DFT results

formula & method & result \\
\hline
O2 on a Pt(111)-supported Pd monolayer with no preadsorbed species & PET-MAD (a learned potential) & O2 dissociation barrier 0.00 eV; O2 dissociative adsorption energy -4.54 eV \\
a Σ11(113) grain boundary in Cu with C in hole 1 and C in hole 3, in a 4-fold cell & r2SCAN meta-GGA & segregation energy per defect -0.666 eV; boundary energy -0.147 J/m²; excess volume 0.446 Å; specific resistance 0.5335 fΩ m² \\
intergranular boundary parallel to (10-13) in Ru & LDA (CP2K, on a learned potential's structure) & specific resistance 0.3153 fΩ m² \\
B for Si in plane 2 (site 1, with 1 Ti and 4 Si as neighbours) at a contact of amorphous Ti0.50Si0.50 on Si, sample 11 & r²SCAN (VASP, relaxed) & segregation energy from the bulk -0.411 eV; shift of the electron barrier 0.0595 eV; volume added by the dopant -15.5 Å³ \\
Se_Ge at the a-Ti0.50Ge0.50/Ge contact (sample 1, plane 2, site 3, neighbours: 1 Ti, 4 Ge) & a tunnelling model on r²SCAN (VASP, relaxed) & log10 of the contact resistivity in Ω cm² -9.51 \\
sample 2 of the contact of amorphous Ti0.33Si0.67 on silicon with Si replaced by Ga at plane 2, site 1 (4 Si neighbours) & r²SCAN (VASP, unrelaxed) & segregation energy from the bulk -0.27 eV; shift of the electron barrier 0.343 eV \\
Ge diffusion via the O–Si⁴⁺–S_O path at the Si(110)/SiO2 interface (model D, site 12, ∠Si–O–Si = 128°, 127°) & r²SCAN (CP2K, relaxed, arrangements: 3) & formation energy relative to the atom in crystalline Si 3.64 eV; energy change in the hop -0.188 eV \\
Si(110)/SiO2 interface model A at -3.5% strain with C migrating along NH-Si(IV)-O around site 17 (NH substituted for one O, Si-O-Si angles 135° and 117°) & PET-MAD (a learned potential) & formation energy relative to the atom in crystalline Si 3.37 eV; energy change in the hop 2.08 eV \\
(10-12) GB in ruthenium decorated with O in void 3 and missing its tightly packed Ru atom & PET-MAD (a learned potential) & segregation energy per defect -1.65 eV; boundary energy -0.237 J/m²; excess volume 0.561 Å \\
Sb substituting for Si in plane 4 (site 6, 4 Si neighbors) at the a-Ti0.50Si0.50/Si interface, wide sample 6 & HSE06 + SOC & segregation energy from the bulk -0.592 eV; shift of the electron barrier -0.428 eV \\
sample 3 of the contact of amorphous Ni0.50Si0.50 on silicon with Si replaced by Sb at plane 3, site 1 (4 Si neighbours) & a tunnelling model on r²SCAN (VASP, relaxed) & log10 of the contact resistivity in Ω cm² -9.43 \\
Sn_Si at the a-Zr0.50Si0.50/Si contact (sample 2, plane 2, site 2, neighbours: 1 Zr, 4 Si) & HSE06 + SOC & segregation energy from the bulk -0.305 eV; shift of the electron barrier 0.0158 eV \\
Σ11(113) CSL boundary in Cu decorated with B in interstice 1 and H in interstice 2 & r²SCAN (our DFT code, on a learned potential's structure) & specific resistance 0.8757 fΩ m² \\
phosphorus diffusion via Si⁰–Si²⁺–O in Si(110)/SiO2 interface model A (entry 40, d(Si–Si) = 2.33 Å, ∠Si–O–Si = 145°) with charge q = +1 & PET-MAD (a learned potential) & energy change in the hop -0.871 eV; migration barrier 0.461 eV \\
(11-23) grain boundary in Ru with S at interstitial site 1 and a vacancy at the expanded site & PET-MAD (a learned potential) & segregation energy per defect -2.04 eV; boundary energy 0.561 J/m²; excess volume 0.620 Å \\
Pb migrating along the Si⁰–Si³⁺–O path at the Si(001)/SiO2 interface (model A, entry 5, Si–Si distance 2.33 Å, Si–O–Si angle 131°) under +4.2% strain & HSE06 hybrid DFT & formation energy relative to the atom in crystalline Si 2.25 eV; energy change in the hop 1.16 eV \\
Σ5(310) CSL boundary in W decorated with Cl at interstice no. 1 & PET-MAD (a learned potential) & segregation energy per defect -3.49 eV; excess volume 1.10 Å \\
As migration along Si¹⁺–O–Sn (Sn on the Si⁴⁺ site) at the Si(110)/SiO2 interface (model A, crossing 33, ∠Si–O–Si = 160°) under +0.7% strain & r²SCAN (VASP, on a learned potential's structure, spin orbit: False) & formation energy relative to the atom in crystalline Si 2.52 eV; energy change in the hop -0.811 eV \\
Li hopping along O-Si⁴⁺-O at a Si(001)/SiO2 interface, model B (around 32: Si-O-Si 157° and 152°) at -1.5% strain & PET-MAD (a learned potential) & formation energy relative to the atom in crystalline Si -1.18 eV; energy change in the hop -0.145 eV \\
Mo Σ3(111) GB with interstitial C at site 3 & r2SCAN meta-GGA & segregation energy per defect -1.01 eV; boundary energy 1.12 J/m²; excess volume 0.667 Å; specific resistance 0.9912 fΩ m² \\
a Σ3(112) grain boundary in W with S in hole 1 and O for its roomy atom, in a 2-fold cell & LDA (CP2K, on a learned potential's structure) & specific resistance 1.748 fΩ m² \\
Na migration along Si⁴⁺–O–Al (Al substituting for Si⁴⁺) in amorphous SiO2 (model B, across site 2, Si–O–Si angle 117°) & PET-MAD (a learned potential) & formation energy relative to the atom in crystalline Si -5.71 eV; energy change in the hop -0.00317 eV \\
oxygen adsorbed on a single atomic layer of zinc on iridium (111) subjected to +3% strain & PET-MAD (a learned potential) & O adsorption energy at 1/4 ML -3.61 eV; O adsorption energy from 1/4 to 1/2 ML -3.16 eV; O adsorption energy from 1/2 to 1 ML -0.935 eV; upright O vibration at 1/4 ML 407 cm⁻¹ \\
Σ13(320) grain boundary in Cu with S in hole 1 and O for its roomy atom, in a 2-fold cell & PET-MAD (a learned potential, grain ang: 16, relaxed ang: 12) & segregation energy per defect -0.493 eV; excess volume 0.873 Å \\
a Σ17(410) grain boundary in Cu with S for its tight atom & LDA (SIESTA, on a learned potential's structure, single-ζ) & specific resistance 0.637 fΩ m² \\
pathway for CF(OH) insertion into the H3Si-SbH2 bond & CCSD(T) at the basis limit & binding energy of the complex 15.65 kJ/mol; insertion barrier 40.12 kJ/mol; reaction energy -125.08 kJ/mol \\
P_Si at the a-Ti0.33(Si,Ge)0.67/Si0.5Ge0.5 contact (sample 4, plane 1, site 3, neighbors: 2 Ti, 2 Ge, 2 Si) & PET-MAD (a learned potential, unrelaxed) & segregation energy from the bulk -0.0167 eV \\
Sn for Si in the film (site 8, with 8 Ti and 1 Si as neighbours) at a contact of amorphous Ti0.62Si0.38 on Si, sample 2 & r²SCAN (VASP, relaxed, spin orbit: False) & segregation energy from the bulk 0.788 eV; shift of the electron barrier 0.0396 eV; volume added by the dopant 4.58 Å³ \\
C diffusion along the Si³⁺-Si³⁺-O path at the Si(001)/SiO2 interface (model B, entry 1, Si-Si bond length 2.26 Å, Si-O-Si bond angle 123°) under -3.0% strain & PET-MAD (a learned potential) & energy change in the hop 1.93 eV; migration barrier 2.05 eV \\
(111) twist boundary (Σ7 CSL) of Ir with Cl solute occupying the large-volume host site & PET-MAD (a learned potential) & segregation energy per defect -1.47 eV; excess volume 0.495 Å \\
Σ3(112) grain boundary in Mo with O at interstitial site 2 and substitutional S at the tight site, in a 2-fold supercell & PET-MAD (a learned potential) & segregation energy per defect -1.39 eV; boundary energy -1.24 J/m²; excess volume 0.864 Å \\
B replacing Si in atomic layer 3 of the interface between amorphous Ti0.50(Si,Ge)0.50 and Si0.5Ge0.5 (site 3, coordinated to 4 Si, wide sample 6) & a tunnelling model on HSE06 + SOC & log10 of the contact resistivity in Ω cm² -9.19 \\